Computed values

Formula, Space group, Theory, Total magnetic moment per atom [μB per atom]
K3PuO4(OH)2·2H2O, "P21/c, #14", DFT-r2SCAN, 0.06